DFT results

formula, space group, method, ΔHf [eV atom⁻¹]
Ga3ZnTi2, R-3m, DFT-r2SCAN, -0.37